{"formula": "Al₃CoNiRu", "sg": "P-3m1", "case": "P-3m1 ordering, 100% unlike pairs", "xc": "DFT-r2SCAN", "formation energy [eV per atom]": -0.7}
{"formula": "Cd4SnO5", "sg": "I4/mmm", "xc": "DFT-PBEsol", "formation energy [eV per atom]": -1.0}
{"formula": "In₃Ni₅", "sg": "Cmmm", "xc": "SevenNet-l3i5 (machine-learned potential)", "formation energy [eV per atom]": -0.1}
{"formula": "Cl₆CuNi", "sg": "R-3", "xc": "optB88-vdW", "formation energy [eV per atom]": -0.7}
{"formula": "Sc3Au2Hg", "sg": "P4/mmm", "xc": "DFT-PBEsol", "formation energy [eV per atom]": -0.7}
{"formula": "MoNi2Ga", "sg": "P4/mmm", "xc": "DFT (LDA)", "remark": "doubtful: it includes the strain energy of another functional's geometry", "formation energy [eV per atom]": -0.2}
{"formula": "CoFe₆", "sg": "R-3m", "xc": "MACE-MPA-0 (machine-learned potential)", "formation energy [eV per atom]": 0.1}
{"formula": "F₆HgK₂", "sg": "Fm-3m", "xc": "DFT-r2SCAN", "formation energy [eV per atom]": -1.9}
{"formula": "PbSnTe₂", "sg": "Pmmm", "xc": "PET-OMat-S (machine-learned potential)", "formation energy [eV per atom]": -0.4}
{"formula": "Al₂As₃Ga₂N", "sg": "P-4m2", "xc": "TM", "formation energy [eV per atom]": -0.2}
{"formula": "AlSeZr₃", "sg": "Cmcm", "xc": "OFR2", "remark": "doubtful: it includes the strain energy of another functional's geometry", "formation energy [eV per atom]": -0.7}
{"formula": "AlBi₄In₄P", "sg": "Imm2", "xc": "SCAN+rVV10", "remark": "doubtful: it includes the strain energy of another functional's geometry", "formation energy [eV per atom]": -0.1}